Computed values

With DFT (r2SCAN), we obtain for the hcp Ru(0001) / 7.3 Cl atoms per nm² / CsCl-type NiAl(110) junction (listed from the bottom up, matched at 13:7 surface cells, strained by up to 1.1%, close-packed rows parallel) (remark: this method missed its lab check; an idealized interface; the parted faces rebuild; it has moments that may be an artifact; a lower structure may exist) a minimum work of separation of 1.04 J m⁻².
Calculations on a Ga atom (bonded to 4 O at 1.81 to 1.87 Å) in low-density a-InGaZnO4 (ρ = 4.75 g/cm³) (defect-free, quenched sample 2) with r²SCAN with semicore states (remark: such values missed their lab check; a learned potential made the glass) yield a ⁷¹Ga QCC (C_Q) of 16.7 MHz.
Calculations on gaseous Ni(CO)2(SMe2) (name: dicarbonyl(dimethyl sulfide)nickel) with binary-encounter-Bethe (BEB) theory on Hartree-Fock orbitals with an ωB97M-V threshold (remark: not checked against measurements; its ionization threshold is unsure; Hartree-Fock's electronic state may differ from DFT's) yield a peak electron-impact TICS of 16.7 Å² and an electron energy at the peak of the ionisation cross section of 94 eV.
Calculations on the fragmentation of gaseous MgFCl⁺ to MgCl⁺ and a neutral F atom with ωB97M-V//ωB97X-D3(BJ) (remark: not checked against measurements) yield a D(0 K) of 2.11 eV.